Computed values

DFT-r2SCAN predicts that CsICl₆ (R3̄m) has a ΔHf of -0.82 eV atom⁻¹.
DFT-PBEsol gives Mg₂CuNiGe₂ (Ibam) a ΔHf of -0.29 eV atom⁻¹.
WC predicts that VCu2 (I4/mmm) (remark: doubtful: it includes the strain energy of another functional's geometry) has a ΔHf of 0.08 eV atom⁻¹.
r2SCAN+SOC gives TiPt4Au4 (Cm) (remark: doubtful: it includes the strain energy of another functional's geometry) a ΔHf of -0.31 eV atom⁻¹.
DFT-HSE06 gives TaNi (P4/nmm) (remark: doubtful: it includes the strain energy of another functional's geometry) a ΔHf of -0.25 eV atom⁻¹.
AM05 gives CoNiAs (P6̄2m) (remark: doubtful: it includes the strain energy of another functional's geometry) a ΔHf of -0.15 eV atom⁻¹.
r2SCAN+SOC gives Hf₂Pt (Fd3̄m) (remark: doubtful: it includes the strain energy of another functional's geometry) a ΔHf of -0.86 eV atom⁻¹.
N12 predicts that Ta₃Nb₂V₂N₇ (P3m1) (remark: doubtful: it includes the strain energy of another functional's geometry) has a ΔHf of -1.06 eV atom⁻¹.
PET-OMat-S+D3(BJ) (machine-learned potential) predicts that a 2D sheet of Sn₂GeS₂Se₄ (C2/m) (1 monolayer) has a ΔHf of -0.26 eV atom⁻¹.
DFT (LDA) predicts that Li2CaI4 (C2/m) (remark: doubtful: it includes the strain energy of another functional's geometry) has a ΔHf of -1.66 eV atom⁻¹.
r2SCAN+rVV10 predicts that RuFeP₂ (Pmc2₁) (remark: doubtful: it includes the strain energy of another functional's geometry) has a ΔHf of -0.53 eV atom⁻¹.
DFT-r2SCAN gives Ag₂Ga₂GeO₆ (C2/m) a ΔHf of -1.51 eV atom⁻¹.
PET-MAD-S 1.6 (machine-learned potential) gives h-ditungsten trinitride (remark: doubtful: it includes the strain energy of another functional's geometry) a ΔHf of -0.22 eV atom⁻¹.
mBEEF gives CsZnCdBO₃Cl₂ (R3) a ΔHf of -2.01 eV atom⁻¹.
PET-MAD-S 1.6 (machine-learned potential) gives TiAlN (I4̄m2) a ΔHf of -0.90 eV atom⁻¹.
rev-vdW-DF2 predicts that HfZr₂STe₅ (Cm) has a ΔHf of -1.00 eV atom⁻¹.
DFT-PBEsol predicts that NaIrS2 (P-3m1) has a ΔHf of -0.75 eV atom⁻¹.
DFT-HSE06 predicts that Cs₂Sr₂STe₂ (C2/m) has a ΔHf of -1.55 eV atom⁻¹.
r2SCAN+SOC predicts that Ta2W4Mo (Cm) (remark: doubtful: it includes the strain energy of another functional's geometry) has a ΔHf of -0.09 eV atom⁻¹.
DFT-PBEsol predicts that Sn₅Te₆ (C2/m) has a ΔHf of -0.24 eV atom⁻¹.
PET-OMat-S (machine-learned potential) predicts that FeNiB (Ima2) has a ΔHf of -0.24 eV atom⁻¹.
DFT-PBEsol gives Mn₄FeNi₅ (C2/m) a ΔHf of 0.07 eV atom⁻¹.
r2SCAN+SOC predicts that Tl2HgGeTe4 (I-42m) (remark: doubtful: it includes the strain energy of another functional's geometry) has a ΔHf of -0.22 eV atom⁻¹.
AM05 predicts that Y₅PtZn₄ (P4/mmm) (remark: doubtful: it includes the strain energy of another functional's geometry) has a ΔHf of -0.45 eV atom⁻¹.
r2SCAN+D3(BJ) predicts that a 2D sheet of Sb₆Se₄Te₅ (C2/m) (1 monolayer) has a ΔHf of -0.13 eV atom⁻¹.
r2SCAN+D3(BJ)-ATM predicts that ZrS₂Br₂ (C2/m) (remark: doubtful: it includes the strain energy of another functional's geometry) has a ΔHf of -1.53 eV atom⁻¹.
AM05 gives φ-Mn₃Al₁₀ (remark: doubtful: it includes the strain energy of another functional's geometry) a ΔHf of -0.23 eV atom⁻¹.
BEEF-vdW gives PtSn₄ (P4/nbm) (remark: doubtful: it includes the strain energy of another functional's geometry) a ΔHf of -0.22 eV atom⁻¹.
SevenNet-l3i5 (machine-learned potential) gives TiNiAl₆ (C2) (remark: doubtful: it relaxed to a cell whose proportions differ from the given one's by over 8%) a ΔHf of -0.33 eV atom⁻¹.
DFT-HSE06 gives Ba2Mg4SbAsBi2 (Cm) a ΔHf of -0.87 eV atom⁻¹.
WC gives MoPt₂Ag (P4/mmm) (remark: doubtful: it includes the strain energy of another functional's geometry) a ΔHf of -0.23 eV atom⁻¹.
DFT-r2SCAN gives KScTeS (C2/m) a ΔHf of -1.71 eV atom⁻¹.